Simulation summary

| Crystal | Symmetry | Case | Theory | Substitutional energy [eV] |
|---|---|---|---|---|
| MgIn2S4 | I41/amd | Na substituting for Mg, 1 in 4 | r²SCAN | 2.38 |
| chalcopyrite copper indium sulfide | - | Ni-on-Cu substitution (Ni_Cu), 1 out of 8 | PET-OMat-S (machine-learned potential) | 0.60 |